Crystal, Symmetry, Case, Functional, Remark, Result, experiment
Cd3Zn2S4Se, "R3m, no. 160", -, r²SCAN+D3(BJ)-ATM, -, cell volume per atom 23.3 Å3/atom, -
WHfSe3Te, "P3m1, no. 156", -, HSE06 hybrid DFT, -, DOS within ~0.4 eV of E_F 0.228 states/eV per atom, -
cinnabar-type mercuric oxide, -, uniaxial strain ∥ [0001]: +0.8%, r²SCAN+D4, -, energy difference ΔE with respect to the unstrained lattice 0.166 meV per atom; axial stress under uniaxial loading (tensile positive) 0.412 GPa, -
Zr2ZnGe, "P4/mmm, no. 123", -, optB86b-vdW, doubtful: it includes the strain energy of another functional's geometry, ΔH_f -0.41 eV atom⁻¹, -
Sc3Au, "Pm-3n, no. 223", -, PET-OMat-S (machine-learned potential), -, cell volume per atom 21.1 Å3/atom, -
ordered Ba0.2Ca0.8O, "C2/m, no. 12", -, r2SCAN meta-GGA, without LO-TO splitting, highest phonon wavenumber at q = 0 (without LO–TO splitting) 481 cm^-1, -
Ti3Mo5, "P-4m2, no. 115", -, HSE06 hybrid DFT, -, DOS within ~0.2 eV of E_F 0.951 states/eV per atom, -
Co3Ag2Ni, "C2/m, no. 12", -, DFT (PBEsol), -, ΔH_f 0.32 eV atom⁻¹, -
Ca3AlO, "Pm-3m, no. 221", uniaxial strain ∥ [110]: +0.5%, MACE-MPA-0 (machine-learned potential), -, cell volume per atom 23.0 Å3/atom, -
SrRuP, P4/nmm, "-2.4% biaxial strain in the (001) plane, other dimensions held", DFT (PBEsol), -, lowest optical phonon frequency at Γ (imaginary shown as negative) 90.26 cm^-1, -
Nb2Pt, I4/mcm, -1.6% biaxial strain in the (001) plane, MS-PBEl, -, DOS within ~0.2 eV of E_F 0.863 states/eV per atom; energy difference ΔE with respect to the unstrained lattice 13.99 meV per atom; mean in-plane stress (negative in compression) -7.756 GPa, -
Y4In3GaSe2, "Pm, no. 6", uniaxial strain ∥ [010]: +2.4%, PET-OMat-S (machine-learned potential), -, cell volume per atom 25.6 Å3/atom, -
Ca2Zn4S2TeSe3, "C2, no. 5", -, DFT (PBEsol), doubtful, mean electronic dielectric constant ε_∞ 6.246; polarization-averaged long-wavelength refractive index 2.499, -
Ba3P2, P-3m1, -, PET-OMat-S (machine-learned potential), -, ΔH_f -0.97 eV atom⁻¹, "Ba3P2 (phase not stated): formation enthalpy = -118 kcal/mol, or -1.02 eV/atom (298 K)"
Rh2ZnGe, "P4/mmm, no. 123", -, HSE06 hybrid DFT, -, DOS within ~0.2 eV of E_F 0.305 states/eV per atom; mean magnitude of the group velocity on the Fermi surface 5.262 10⁵ m/s; Voigt–Reuss–Hill shear modulus 51.59 GPa; modulus of elasticity (Hill average) 142.4 GPa; elastic constant C11 285.8 GPa; elastic constant C12 175.6 GPa, -
Sc2NbSi2, "P4/mbm, no. 127", -, MS-PBEl, -, DOS within ~0.2 eV of E_F 0.767 states/eV per atom, -